W2MoO7 in P21 by r2SCAN+U+rVV10 -> formation enthalpy -2.12 eV/atom